Crystal & Symmetry & Functional & Remark & Energy of formation [eV per atom] \\
\hline
CaNiCuSi2 & I-4m2 & PET-OMat-S (machine-learned potential) & - & -0.51 \\
ordered Cd$_{0.25}$Hg$_{0.75}$Se & I$\bar{4}$2m & DFT (LDA) & doubtful: it includes the strain energy of another functional's geometry & -0.25 \\
cadmium aluminum selenide CdAl$_{2}$Se$_{4}$ & I$\bar{4}$2m & DFT (LDA) & - & -0.79 \\
Co2Al2GaSi & Imma & GAM & - & -0.24 \\